Relaxed structures from a DFT study of these cases, among others:
- the reaction HCl(g) → HCl(surface, split or whole) on initially bare Ge(100), with buckled dimers (p(2×2)), after adsorbing 0.8 HCl per nm²
- the removal of one surface atom as GeCl(g) on initially bare Ge(100), with buckled dimers (p(2×2)), after adsorbing 0.8 HCl per nm²
- the removal of one surface atom as Ge(g) on bare Ge(100), with buckled dimers (p(2×2))
- the reaction HCl(g) → HCl(surface, split or whole) on initially bare Ge(100), with buckled dimers (p(2×2)), after adsorbing 1.6 HCl per nm²
- the removal of one surface atom as GeCl(g) on initially bare Ge(100), with buckled dimers (p(2×2)), after adsorbing 1.6 HCl per nm²
- the removal of one surface atom as GeCl2(g) on initially bare Ge(100), with buckled dimers (p(2×2)), after adsorbing 1.6 HCl per nm²
- the reaction HCl(g) → HCl(surface, split or whole) on initially bare Ge(100), with buckled dimers (p(2×2)), after adsorbing 3.1 HCl per nm²
- the removal of one surface atom as GeCl(g) on initially bare Ge(100), with buckled dimers (p(2×2)), after adsorbing 3.1 HCl per nm²

They can include metastable forms and reference structures, such as a clean host or a free molecule. Learned potentials proposed many of the starting structures, and made any amorphous part.

The surface at one coverage (ClGe56H17), relaxed in r2SCAN+rVV10 with the first 32 atoms held:
74
Lattice="11.3135 0 0 0 11.3135 0 0 0 29" pbc="T T F"
H 3.683 0.842 2.007
H 9.322 0.855 2
H 4.815 1.974 2.007
H 10.459 1.992 2
H 0.855 3.665 2
H 6.498 3.683 2.007
H 1.992 4.802 2
H 7.63 4.815 2.007
H 3.665 6.511 2
H 9.34 6.498 2.007
H 4.802 7.649 2
H 10.472 7.63 2.007
H 0.842 9.34 2.007
H 6.511 9.322 2
H 1.974 10.472 2.007
H 7.649 10.459 2
Ge 2.828 0 2.938
Ge 8.485 0 2.938
Ge 0 2.828 2.938
Ge 5.657 2.828 2.938
Ge 2.828 5.657 2.938
Ge 8.485 5.657 2.938
Ge 0 8.485 2.938
Ge 5.657 8.485 2.938
Ge 1.414 1.414 4.353
Ge 7.071 1.414 4.353
Ge 4.243 4.243 4.353
Ge 9.899 4.243 4.353
Ge 1.414 7.071 4.353
Ge 7.071 7.071 4.353
Ge 4.243 9.899 4.353
Ge 9.899 9.899 4.353
Ge 11.309 0.004 5.765
Ge 8.52 2.793 5.758
Ge 2.791 2.866 5.758
Ge 0.014 5.647 5.759
Ge 5.642 5.672 5.761
Ge 2.873 8.44 5.764
Ge 8.447 8.522 5.759
Ge 5.667 11.3 5.759
Ge 4.229 1.432 7.081
Ge 7.085 4.23 7.08
Ge 9.882 7.085 7.081
Ge 1.441 9.874 7.096
Ge 9.914 1.399 7.253
Ge 1.407 4.269 7.257
Ge 4.26 7.053 7.277
Ge 7.044 9.906 7.257
Ge 2.831 0.009 8.48
Ge 5.624 2.857 8.45
Ge 8.458 5.689 8.452
Ge 11.306 8.484 8.48
Ge 0.017 2.818 8.699
Ge 2.835 5.644 8.74
Ge 5.67 8.478 8.74
Ge 8.495 11.296 8.699
Ge 7.004 1.475 9.991
Ge 9.837 4.306 9.993
Ge 1.565 1.45 10.075
Ge 4.252 4.095 10.061
Ge 7.218 7.061 10.061
Ge 1.456 7.229 10.071
Ge 9.863 9.749 10.075
Ge 4.083 9.854 10.073
Ge 4.87 0.7 10.876
Ge 10.611 6.441 10.876
Ge 0.69 10.623 10.856
Ge 7.876 3.434 11.199
Ge 6.108 5.205 11.229
Ge 3.241 2.442 11.682
Ge 8.871 8.072 11.683
Ge 2.382 8.929 11.684
H 5.826 5.487 12.713
Cl 8.458 2.852 13.229

The surface at one coverage (ClGe56H17), relaxed in r2SCAN+rVV10 with the first 32 atoms held:
74
Lattice="11.3135 0 0 0 11.3135 0 0 0 29" pbc="T T F"
H 3.683 0.842 2.007
H 9.322 0.855 2
H 4.815 1.974 2.007
H 10.459 1.992 2
H 0.855 3.665 2
H 6.498 3.683 2.007
H 1.992 4.802 2
H 7.63 4.815 2.007
H 3.665 6.511 2
H 9.34 6.498 2.007
H 4.802 7.649 2
H 10.472 7.63 2.007
H 0.842 9.34 2.007
H 6.511 9.322 2
H 1.974 10.472 2.007
H 7.649 10.459 2
Ge 2.828 0 2.938
Ge 8.485 0 2.938
Ge 0 2.828 2.938
Ge 5.657 2.828 2.938
Ge 2.828 5.657 2.938
Ge 8.485 5.657 2.938
Ge 0 8.485 2.938
Ge 5.657 8.485 2.938
Ge 1.414 1.414 4.353
Ge 7.071 1.414 4.353
Ge 4.243 4.243 4.353
Ge 9.899 4.243 4.353
Ge 1.414 7.071 4.353
Ge 7.071 7.071 4.353
Ge 4.243 9.899 4.353
Ge 9.899 9.899 4.353
Ge 11.276 0.037 5.761
Ge 2.82 2.837 5.767
Ge 8.496 2.814 5.758
Ge 0.033 5.624 5.761
Ge 5.62 5.694 5.761
Ge 2.843 8.473 5.758
Ge 8.467 8.503 5.763
Ge 5.698 11.272 5.766
Ge 4.265 1.391 7.097
Ge 7.056 4.256 7.082
Ge 9.911 7.059 7.084
Ge 1.4 9.912 7.081
Ge 9.875 1.426 7.26
Ge 1.426 4.23 7.259
Ge 4.231 7.095 7.259
Ge 7.086 9.884 7.278
Ge 5.656 2.836 8.485
Ge 8.452 5.679 8.455
Ge 11.29 8.517 8.455
Ge 2.819 11.312 8.483
Ge 8.494 0.002 8.739
Ge 0.005 2.817 8.71
Ge 2.84 5.652 8.711
Ge 5.655 8.477 8.739
Ge 9.842 4.324 10.008
Ge 1.332 7.127 10.008
Ge 1.38 1.266 10.078
Ge 6.912 1.375 10.08
Ge 4.392 4.281 10.082
Ge 7.058 6.911 10.053
Ge 10.062 9.915 10.054
Ge 4.28 10.058 10.078
Ge 3.523 2.138 10.863
Ge 7.708 3.532 10.89
Ge 2.125 9.261 10.889
Ge 8.965 8.007 11.162
Ge 10.735 6.235 11.264
Ge 5.214 0.442 11.695
Ge 6.067 5.27 11.699
Ge 0.391 10.906 11.698
H 11.113 5.857 12.704
Cl 8.465 8.503 13.24

The surface at one coverage (Cl2Ge56H18), relaxed in r2SCAN+rVV10 with the first 32 atoms held:
76
Lattice="11.3135 0 0 0 11.3135 0 0 0 29" pbc="T T F"
H 3.683 0.842 2.007
H 9.322 0.855 2
H 4.815 1.974 2.007
H 10.459 1.992 2
H 0.855 3.665 2
H 6.498 3.683 2.007
H 1.992 4.802 2
H 7.63 4.815 2.007
H 3.665 6.511 2
H 9.34 6.498 2.007
H 4.802 7.649 2
H 10.472 7.63 2.007
H 0.842 9.34 2.007
H 6.511 9.322 2
H 1.974 10.472 2.007
H 7.649 10.459 2
Ge 2.828 0 2.938
Ge 8.485 0 2.938
Ge 0 2.828 2.938
Ge 5.657 2.828 2.938
Ge 2.828 5.657 2.938
Ge 8.485 5.657 2.938
Ge 0 8.485 2.938
Ge 5.657 8.485 2.938
Ge 1.414 1.414 4.353
Ge 7.071 1.414 4.353
Ge 4.243 4.243 4.353
Ge 9.899 4.243 4.353
Ge 1.414 7.071 4.353
Ge 7.071 7.071 4.353
Ge 4.243 9.899 4.353
Ge 9.899 9.899 4.353
Ge 11.302 0.007 5.761
Ge 8.512 2.798 5.757
Ge 2.801 2.858 5.757
Ge 0.011 5.65 5.761
Ge 5.639 5.677 5.761
Ge 2.865 8.448 5.763
Ge 8.448 8.522 5.763
Ge 5.675 11.293 5.761
Ge 4.235 1.421 7.081
Ge 7.079 4.235 7.081
Ge 9.883 7.086 7.093
Ge 1.431 9.884 7.092
Ge 9.899 1.394 7.245
Ge 1.415 4.263 7.245
Ge 4.265 7.072 7.271
Ge 7.048 9.898 7.27
Ge 5.657 2.828 8.445
Ge 8.458 5.684 8.459
Ge 0 8.485 8.491
Ge 2.855 11.286 8.459
Ge 0 2.828 8.672
Ge 2.822 5.668 8.717
Ge 8.492 11.302 8.716
Ge 5.657 8.485 8.762
Ge 1.472 1.35 9.999
Ge 6.981 1.468 9.994
Ge 4.333 4.189 9.995
Ge 9.842 4.306 9.998
Ge 7.22 7.057 10.065
Ge 1.466 7.236 10.089
Ge 9.847 9.734 10.089
Ge 4.093 9.912 10.065
Ge 10.623 6.436 10.887
Ge 0.69 10.535 10.888
Ge 3.404 2.266 11.211
Ge 7.911 3.389 11.21
Ge 5.144 0.467 11.262
Ge 6.171 5.189 11.263
Ge 8.868 8.055 11.694
Ge 2.445 8.915 11.694
H 5.5 0.185 12.728
H 5.815 5.471 12.728
Cl 2.819 2.835 13.237
Cl 8.498 2.817 13.235

The surface at one coverage (Cl2Ge56H18), relaxed in r2SCAN+rVV10 with the first 32 atoms held:
76
Lattice="11.3135 0 0 0 11.3135 0 0 0 29" pbc="T T F"
H 3.683 0.842 2.007
H 9.322 0.855 2
H 4.815 1.974 2.007
H 10.459 1.992 2
H 0.855 3.665 2
H 6.498 3.683 2.007
H 1.992 4.802 2
H 7.63 4.815 2.007
H 3.665 6.511 2
H 9.34 6.498 2.007
H 4.802 7.649 2
H 10.472 7.63 2.007
H 0.842 9.34 2.007
H 6.511 9.322 2
H 1.974 10.472 2.007
H 7.649 10.459 2
Ge 2.828 0 2.938
Ge 8.485 0 2.938
Ge 0 2.828 2.938
Ge 5.657 2.828 2.938
Ge 2.828 5.657 2.938
Ge 8.485 5.657 2.938
Ge 0 8.485 2.938
Ge 5.657 8.485 2.938
Ge 1.414 1.414 4.353
Ge 7.071 1.414 4.353
Ge 4.243 4.243 4.353
Ge 9.899 4.243 4.353
Ge 1.414 7.071 4.353
Ge 7.071 7.071 4.353
Ge 4.243 9.899 4.353
Ge 9.899 9.899 4.353
Ge 5.619 0.037 5.766
Ge 2.849 2.811 5.763
Ge 8.469 2.844 5.76
Ge 5.693 5.619 5.763
Ge 11.283 5.687 5.761
Ge 2.821 8.495 5.76
Ge 8.491 8.473 5.764
Ge 0.03 11.287 5.757
Ge 9.908 1.405 7.085
Ge 1.405 4.248 7.084
Ge 4.256 7.053 7.092
Ge 7.053 9.915 7.097
Ge 1.434 9.897 7.243
Ge 4.241 1.436 7.277
Ge 7.075 4.22 7.265
Ge 9.88 7.074 7.255
Ge 8.457 0.025 8.463
Ge 0.001 2.829 8.451
Ge 2.854 5.63 8.463
Ge 5.654 8.48 8.495
Ge 8.471 5.66 8.72
Ge 11.309 8.5 8.684
Ge 2.833 11.302 8.72
Ge 5.67 2.825 8.758
Ge 1.321 1.467 10.001
Ge 9.948 4.148 10
Ge 1.48 7.024 10.003
Ge 9.846 9.988 10.016
Ge 7.094 1.267 10.071
Ge 4.266 4.406 10.059
Ge 6.91 7.023 10.095
Ge 4.406 9.95 10.094
Ge 3.614 7.791 10.9
Ge 7.716 9.182 10.891
Ge 2.36 3.343 11.193
Ge 0.547 5.099 11.211
Ge 10.759 0.562 11.291
Ge 8.971 2.3 11.274
Ge 5.241 6.04 11.718
Ge 6.088 10.931 11.695
H 11.151 0.146 12.715
H 8.648 2.694 12.722
Cl 2.804 2.809 13.261
Cl 0.023 5.641 13.257

The surface at one coverage (Cl4Ge56H20), relaxed in r2SCAN+rVV10 with the first 32 atoms held:
80
Lattice="11.3135 0 0 0 11.3135 0 0 0 29" pbc="T T F"
H 3.683 0.842 2.007
H 9.322 0.855 2
H 4.815 1.974 2.007
H 10.459 1.992 2
H 0.855 3.665 2
H 6.498 3.683 2.007
H 1.992 4.802 2
H 7.63 4.815 2.007
H 3.665 6.511 2
H 9.34 6.498 2.007
H 4.802 7.649 2
H 10.472 7.63 2.007
H 0.842 9.34 2.007
H 6.511 9.322 2
H 1.974 10.472 2.007
H 7.649 10.459 2
Ge 2.828 0 2.938
Ge 8.485 0 2.938
Ge 0 2.828 2.938
Ge 5.657 2.828 2.938
Ge 2.828 5.657 2.938
Ge 8.485 5.657 2.938
Ge 0 8.485 2.938
Ge 5.657 8.485 2.938
Ge 1.414 1.414 4.353
Ge 7.071 1.414 4.353
Ge 4.243 4.243 4.353
Ge 9.899 4.243 4.353
Ge 1.414 7.071 4.353
Ge 7.071 7.071 4.353
Ge 4.243 9.899 4.353
Ge 9.899 9.899 4.353
Ge 11.293 0.021 5.76
Ge 8.507 2.807 5.755
Ge 2.806 2.851 5.755
Ge 0.021 5.636 5.76
Ge 5.636 5.678 5.76
Ge 2.85 8.463 5.755
Ge 8.463 8.507 5.755
Ge 5.677 11.293 5.76
Ge 4.241 1.417 7.082
Ge 7.074 4.241 7.082
Ge 9.897 7.074 7.082
Ge 1.417 9.898 7.082
Ge 9.898 1.417 7.249
Ge 1.416 4.241 7.249
Ge 4.241 7.073 7.249
Ge 7.073 9.898 7.249
Ge 2.828 0.002 8.446
Ge 5.657 2.83 8.445
Ge 8.485 5.658 8.446
Ge 0 8.486 8.445
Ge 8.485 0.001 8.703
Ge 0 2.83 8.704
Ge 2.828 5.658 8.704
Ge 5.657 8.486 8.704
Ge 1.473 1.325 9.998
Ge 6.981 1.475 9.997
Ge 4.334 4.186 9.997
Ge 9.841 4.335 9.998
Ge 7.13 6.982 9.998
Ge 1.324 7.131 9.997
Ge 9.991 9.843 9.997
Ge 4.185 9.992 9.997
Ge 3.374 2.286 11.21
Ge 7.941 3.375 11.21
Ge 9.03 7.943 11.21
Ge 2.284 9.032 11.21
Ge 5.144 0.516 11.291
Ge 6.17 5.145 11.291
Ge 10.801 6.173 11.291
Ge 0.514 10.802 11.291
H 5.502 0.159 12.735
H 5.814 5.502 12.736
H 11.158 5.816 12.735
H 0.157 11.158 12.736
Cl 2.814 2.85 13.236
Cl 8.502 2.81 13.236
Cl 2.846 8.467 13.236
Cl 8.47 8.508 13.236

The surface at one coverage (Cl6Ge56H22), relaxed in r2SCAN+rVV10 with the first 32 atoms held:
84
Lattice="11.3135 0 0 0 11.3135 0 0 0 29" pbc="T T F"
H 3.683 0.842 2.007
H 9.322 0.855 2
H 4.815 1.974 2.007
H 10.459 1.992 2
H 0.855 3.665 2
H 6.498 3.683 2.007
H 1.992 4.802 2
H 7.63 4.815 2.007
H 3.665 6.511 2
H 9.34 6.498 2.007
H 4.802 7.649 2
H 10.472 7.63 2.007
H 0.842 9.34 2.007
H 6.511 9.322 2
H 1.974 10.472 2.007
H 7.649 10.459 2
Ge 2.828 0 2.938
Ge 8.485 0 2.938
Ge 0 2.828 2.938
Ge 5.657 2.828 2.938
Ge 2.828 5.657 2.938
Ge 8.485 5.657 2.938
Ge 0 8.485 2.938
Ge 5.657 8.485 2.938
Ge 1.414 1.414 4.353
Ge 7.071 1.414 4.353
Ge 4.243 4.243 4.353
Ge 9.899 4.243 4.353
Ge 1.414 7.071 4.353
Ge 7.071 7.071 4.353
Ge 4.243 9.899 4.353
Ge 9.899 9.899 4.353
Ge 5.669 0.006 5.763
Ge 2.821 2.841 5.751
Ge 8.501 2.825 5.765
Ge 11.307 5.641 5.766
Ge 5.653 5.675 5.765
Ge 2.834 8.47 5.762
Ge 8.465 8.495 5.756
Ge 11.306 11.311 5.761
Ge 4.26 1.448 7.137
Ge 7.102 4.274 7.146
Ge 9.854 7.048 7.139
Ge 1.391 9.87 7.145
Ge 9.908 1.413 7.202
Ge 1.408 4.226 7.195
Ge 4.242 7.071 7.212
Ge 7.079 9.912 7.204
Ge 5.69 2.887 8.535
Ge 11.261 8.431 8.527
Ge 2.838 11.312 8.475
Ge 0.029 2.786 8.647
Ge 2.821 5.628 8.616
Ge 8.485 5.656 8.623
Ge 5.678 8.493 8.627
Ge 8.522 11.303 8.646
Ge 1.468 1.308 10.024
Ge 7.011 1.415 9.976
Ge 4.275 4.229 10.028
Ge 9.971 4.284 10.011
Ge 1.369 7.067 9.97
Ge 4.204 9.944 9.985
Ge 9.983 9.866 10.037
Ge 7.062 7.05 10.062
H 4.164 7.104 11.112
Ge 3.339 2.315 11.244
Ge 2.302 8.978 11.186
Ge 5.115 0.526 11.254
Ge 8.492 2.828 11.293
Ge 5.249 6.036 11.328
Ge 8.24 8.763 11.334
Ge 0.565 10.747 11.309
Ge 0.114 5.601 11.439
H 7.188 9.849 11.607
H 1.095 4.639 12.108
H 10.619 6.364 12.478
Cl 9.691 1.528 12.556
Cl 7.397 3.971 12.773
H 5.422 5.861 12.824
H 0.345 10.98 12.8
Cl 5.609 0.098 13.316
Cl 2.879 2.764 13.315
Cl 8.843 8.161 13.326
Cl 2.728 8.467 13.262

The surface at one coverage (Cl8Ge56H24), relaxed in r2SCAN+rVV10 with the first 32 atoms held:
88
Lattice="11.3135 0 0 0 11.3135 0 0 0 29" pbc="T T F"
H 3.683 0.842 2.007
H 9.322 0.855 2
H 4.815 1.974 2.007
H 10.459 1.992 2
H 0.855 3.665 2
H 6.498 3.683 2.007
H 1.992 4.802 2
H 7.63 4.815 2.007
H 3.665 6.511 2
H 9.34 6.498 2.007
H 4.802 7.649 2
H 10.472 7.63 2.007
H 0.842 9.34 2.007
H 6.511 9.322 2
H 1.974 10.472 2.007
H 7.649 10.459 2
Ge 2.828 0 2.938
Ge 8.485 0 2.938
Ge 0 2.828 2.938
Ge 5.657 2.828 2.938
Ge 2.828 5.657 2.938
Ge 8.485 5.657 2.938
Ge 0 8.485 2.938
Ge 5.657 8.485 2.938
Ge 1.414 1.414 4.353
Ge 7.071 1.414 4.353
Ge 4.243 4.243 4.353
Ge 9.899 4.243 4.353
Ge 1.414 7.071 4.353
Ge 7.071 7.071 4.353
Ge 4.243 9.899 4.353
Ge 9.899 9.899 4.353
Ge 11.304 0.007 5.774
Ge 8.495 2.817 5.76
Ge 2.799 2.857 5.761
Ge 0.023 5.634 5.759
Ge 5.66 5.652 5.764
Ge 2.833 8.479 5.752
Ge 8.46 8.515 5.761
Ge 5.681 11.291 5.759
Ge 4.247 1.422 7.078
Ge 9.896 7.068 7.08
Ge 1.418 9.89 7.145
Ge 9.89 1.42 7.223
Ge 7.083 4.226 7.152
Ge 4.239 7.072 7.177
Ge 1.409 4.248 7.261
Ge 7.068 9.906 7.26
Ge 2.855 0.033 8.484
Ge 5.624 2.805 8.507
Ge 8.504 5.692 8.498
Ge 11.283 8.453 8.5
Ge 5.632 8.445 8.646
Ge 8.483 0.037 8.703
Ge 11.275 2.83 8.695
Ge 2.869 5.68 8.657
Ge 1.434 1.342 9.971
Ge 4.353 4.256 9.983
Ge 9.807 4.309 10.039
Ge 7.061 6.97 9.974
Ge 1.379 7.111 9.993
Ge 4.208 9.947 9.967
Ge 9.984 9.889 9.983
Ge 7.001 1.497 10.054
H 2.342 2.115 10.921
H 3.517 3.361 10.887
H 7.967 7.819 10.853
H 9.223 8.999 10.964
Ge 2.313 9.025 11.214
Ge 0.525 10.806 11.223
Ge 7.902 3.414 11.314
Ge 6.13 5.195 11.314
Ge 5.574 0.042 11.426
Ge 11.28 5.71 11.421
Cl 1.321 4.303 12.397
Cl 6.962 9.974 12.419
H 5.698 5.624 12.711
H 2.792 0.75 13.13
H 10.632 8.535 13.235
Cl 11.283 0.024 13.251
Ge 4.297 0.846 13.349
Cl 8.538 2.831 13.298
Ge 10.453 7.021 13.336
Cl 2.853 8.565 13.274
Cl 4.713 2.951 13.649
Cl 8.341 6.679 13.628
H 4.779 0.121 14.596
Cl 0.114 6.356 15.115

The surface at one coverage (Cl8Ge56H24), relaxed in r2SCAN+rVV10 with the first 32 atoms held:
88
Lattice="11.3135 0 0 0 11.3135 0 0 0 29" pbc="T T F"
H 3.683 0.842 2.007
H 9.322 0.855 2
H 4.815 1.974 2.007
H 10.459 1.992 2
H 0.855 3.665 2
H 6.498 3.683 2.007
H 1.992 4.802 2
H 7.63 4.815 2.007
H 3.665 6.511 2
H 9.34 6.498 2.007
H 4.802 7.649 2
H 10.472 7.63 2.007
H 0.842 9.34 2.007
H 6.511 9.322 2
H 1.974 10.472 2.007
H 7.649 10.459 2
Ge 2.828 0 2.938
Ge 8.485 0 2.938
Ge 0 2.828 2.938
Ge 5.657 2.828 2.938
Ge 2.828 5.657 2.938
Ge 8.485 5.657 2.938
Ge 0 8.485 2.938
Ge 5.657 8.485 2.938
Ge 1.414 1.414 4.353
Ge 7.071 1.414 4.353
Ge 4.243 4.243 4.353
Ge 9.899 4.243 4.353
Ge 1.414 7.071 4.353
Ge 7.071 7.071 4.353
Ge 4.243 9.899 4.353
Ge 9.899 9.899 4.353
Ge 5.654 0.007 5.758
Ge 11.292 0.021 5.76
Ge 2.827 2.833 5.76
Ge 8.512 2.795 5.765
Ge 5.635 5.678 5.76
Ge 11.311 5.664 5.758
Ge 2.855 8.452 5.766
Ge 8.483 8.49 5.761
Ge 7.069 4.236 7.086
Ge 1.412 9.892 7.086
Ge 4.246 1.422 7.163
Ge 1.411 4.253 7.172
Ge 9.903 7.079 7.163
Ge 7.068 9.91 7.172
Ge 9.903 1.405 7.265
Ge 4.247 7.061 7.265
Ge 5.669 2.884 8.529
Ge 8.452 5.626 8.497
Ge 0.012 8.541 8.529
Ge 2.795 11.283 8.496
Ge 0.054 2.852 8.647
Ge 5.711 8.509 8.648
Ge 2.798 5.61 8.67
Ge 8.455 11.266 8.67
Ge 1.512 1.404 9.981
Ge 7.002 1.443 9.988
Ge 4.209 4.138 10.042
Ge 9.904 4.322 9.972
Ge 1.346 7.099 9.988
Ge 7.168 7.061 9.981
Ge 9.866 9.795 10.042
Ge 4.247 9.979 9.972
H 0.619 0.549 10.871
H 6.276 6.205 10.871
H 5.046 5.004 10.975
H 10.703 10.66 10.975
Ge 5.099 0.573 11.258
Ge 3.294 2.309 11.341
Ge 8.466 2.883 11.311
Ge 10.756 6.229 11.258
Ge 8.951 7.965 11.342
Ge 2.81 8.54 11.311
Cl 9.722 1.648 12.582
Cl 4.068 7.307 12.581
Cl 7.283 4.09 12.681
Cl 1.627 9.747 12.681
Cl 5.694 0.034 13.277
Cl 0.038 5.689 13.277
Ge 2.659 2.604 13.664
Ge 8.319 8.263 13.665
H 1.206 3.04 13.779
H 6.87 8.708 13.782
H 2.972 1.343 14.456
Cl 3.881 4.186 14.472
H 8.625 6.998 14.454
Cl 9.553 9.835 14.474

A gas (ClGeH2, net moment 1 μB), relaxed in r2SCAN+rVV10:
4
ClGeH2
Ge 0.199 0.014 -0.447
H 1.27 -0.799 0.296
H 0.242 1.505 -0.081
Cl -1.712 -0.72 0.232
